With r2SCAN, we obtain for Mo migration by the interstitial mechanism in ZrB2 [P6/mmm] a local magnetic moment on Mo in the most stable configuration of 0.0 μ_B, a defect-induced volume change upon relaxation, lowest-energy state of 30.1 Å3, a shortest Mo-B distance in the lowest-energy state of 1.98 angstrom and a shortest Mo-Zr distance in the lowest-energy state of 2.51 angstrom.